Computed values

HCHO(a) → HCO(a) + H(a) on Ru(0001) precovered with 2.9 trimethylenemethane/nm², 1.02 nm² cell, tmm: trimethylenemethane by harmonic transition-state theory on optB88-vdW//rev-vdW-DF2 (remark: the same calculation in rev-vdW-DF2 missed its lab check on clean surfaces' barriers; an adsorbed state may be short-lived) → log10 kb (s⁻¹ per site, unit coverages) at 300 °C 9.3
the reaction Al(CH3)3* + NiCl2* → Al(CH3)3Cl* + NiCl* on Al-terminated NiAl(100) by RPBE//rev-vdW-DF2 (remark: this method puts whole depositions too far uphill; a bond is so stretched that an adsorbate may be little more than its pieces) → ΔEr (each adsorbed species calculated separately) 0.13 eV
Cl diffusion along the coincidence-site-lattice interface between Cu(111) and Ru(0001), 13:12 lattice match, 16.1° rotation, strains of -2.7% and -2.7% in Ru by PBEsol (remark: the same calculation in r2SCAN missed its lab check; an idealized interface) → E(substitutional Cl) − E(most stable Cl state there) 0.00 eV, relative energy of the substitutional Cl–vacancy pair on Cu sites, referenced to the most stable Cl state there 0.08 eV, relative energy of the Cl interstitial or interstitialcy, referenced to the most stable Cl state there 1.30 eV
amorphous Ga-Zn-O with Ga:Zn = 2:1, O atom (bonded to 2 Ga and 1 Zn; 3.53 Å from the defect) at interstitial H (charge -1; as a hydroxyl; nearest metals Ga at 2.4 Å, Zn at 2.4 Å, Zn at 2.5 Å, Ga at 3.0 Å and Ga at 3.4 Å) by HSE06 on r²SCAN geometries (remark: such values missed their lab check; a learned potential made the glass; metals trap two of the electrons; includes a lasting rearrangement of the glass) → ¹⁷O quadrupole coupling constant (C_Q) 6.29 MHz